monoclinic lanthanum copper germanide (LaCu3Ge) [Cm, no. 8] | GGA-PBEsol | E_form: -0.33 eV/atom
hexagonal Mo4SnGeC2 [P-6m2, no. 187] | optPBE-vdW | E_form: -0.05 eV/atom
orthorhombic yttrium scandium aluminum nitride (Y2ScAlN4) [Pmmm, no. 47] | r²SCAN | E_form: -1.64 eV/atom
HfZnAl2 [P4/mmm] | HSE | E_form: -0.42 eV/atom
tetragonal PtZnC4N4 [P4_2/mcm, no. 132] | r²SCAN | E_form: 0.05 eV/atom
hexagonal intermetallic ZrAuAg4 [P6/mmm, no. 191] | SevenNet-l3i5 (machine-learned potential) | E_form: -0.05 eV/atom
orthorhombic FrRb3TeSe [I2_12_12_1, no. 24] | r²SCAN | E_form: -1.21 eV/atom
tetragonal intermetallic Ta3W2Ti [P4/mmm, no. 123] | HSE (remark: doubtful: it includes the strain energy of another functional's geometry) | E_form: -0.02 eV/atom
rhombohedral Cs2KAl3Bi3H3 [R3, no. 146] | HSE | E_form: -0.33 eV/atom
orthorhombic barium cadmium bismuth antimonide (Ba2Cd6BiSb) [Amm2, no. 38] | BLYP (remark: doubtful: it includes the strain energy of another functional's geometry) | E_form: -0.42 eV/atom
monoclinic Cu2ZnSnSeSTe2 [Cm, no. 8] | r²SCAN | E_form: -0.37 eV/atom
LaPdSb [F-43m] | HSE | E_form: -1.38 eV/atom
orthorhombic yttrium gallium aluminum nitride (YGa2AlN4) [Pmm2, no. 25] | GGA-PBEsol | E_form: -0.93 eV/atom
tetragonal molybdenum nickel silicide (Mo2NiSi2) [P4/mbm, no. 127] | r²SCAN | E_form: -0.30 eV/atom
Sr2CaPd3Si6 [C2/m] | AM05 (remark: doubtful: it includes the strain energy of another functional's geometry) | E_form: -0.63 eV/atom
Ag2HgSnS2Te2 [C2] | HSE | E_form: -0.27 eV/atom